Simulation summary

PBEsol on rescaled r²SCAN geometries gives (111) cleavage through a layer of substitutional La on Ir sites in iridium (Fm-3m, #225) (Γ_La = 3.91 nm⁻² (1 per 4 primitive 2D cells), cell charge q = 0, cleaved between atomic planes spaced by 2.22 Å) (remark: the same calculation in r2SCAN missed its lab check; may be of another magnetic state) a change in the relaxed work of separation per La atom (its segregation energy from the crystal to the new surface, negative if it embrittles) of -3.99 eV and a relative change in the relaxed work of separation (from the pure crystal's) of -47.2 %.